- Zn4HgS2Te3 [Cm]: PBEsol (remark: without LO-TO splitting) highest optical phonon frequency at Γ 303 1/cm